First-principles data

[r2SCAN] LiMgGa [Pnma]: middle principal plasma frequency normalised by the highest = 0.90, solar-weighted absorptance of a planar surface = 34 %, visible light transmittance of a film 10 nm thick = 11 %, Q_LSP (−ε′/ε″) at 300 nm = 1.83, reflectance at 300 nm = 76 %, reflectance difference between polarizations at 300 nm = 6 points
[r2SCAN] Y2Pd2O7 [Fd-3m]: r2SCAN high-frequency relative permittivity = 7.90
[r2SCAN] Ni3GaB [Pm-3m], (210) surface, no spin (remark: perhaps lowered by a distortion): surface energy γ = 1.59 J m-2
[r²SCAN0] Lu4Be3O9 [P2_1/c]: formation energy = -3.51 eV/atom
[r2SCAN] Zn2Sn2AsP3(11-1) slab [C2]: surface energy γ = 0.78 J m-2
[PBEsol] HfTiNb2(100) slab [F-43m]: surface energy γ = 2.03 J m-2
[r²SCAN+U+rVV10, with HSE06's ε∞] VMoO5 [P4/n]: negative-permittivity bandwidth in the 770–1250 cm⁻¹ range = 75 cm-1
[r2SCAN] InS [C2/m]: B0 = 27 GPa
[HSE06] SrY4Ge3Si2O17 [P2_1/m]: calculated energy band gap = 5.60 eV
[r²SCAN with the gap of HSE06, with independent particles] LiZnTiVN4 [Pc]: Im(ñ) of the film at 248 nm = 1.49, Re(ñ) of the film at 248 nm = 2.75
[r²SCAN+rVV10] Cd2PI [Pna2_1], temperature: 300: κph ∥ c (300 K, BTE, r2SCAN) = 0.63 W/(m K)
[r2SCAN] Sr3WO6(10-2) slab [P2_1/c]: surface energy γ = 1.03 J m-2